We ran G0W0@ωB97X-D3(BJ)//ωB97X-D3(BJ) on gaseous AsF2 (name: arsenic difluoride) (remark: not checked against measurements) and found that its binding energy of occupied level 1 (counted from the highest, with levels of like energy grouped) is 9.3 eV, its binding energy of occupied level 2 (counted from the highest, with levels of like energy grouped) is 13.4 eV, its binding energy of occupied level 3 (counted from the highest, with levels of like energy grouped) is 14.0 eV, its binding energy of occupied level 4 (counted from the highest, with levels of like energy grouped) is 15.0 eV, its binding energy of occupied level 5 (counted from the highest, with levels of like energy grouped) is 15.6 eV and its binding energy of occupied level 6 (counted from the highest, with levels of like energy grouped) is 15.8 eV.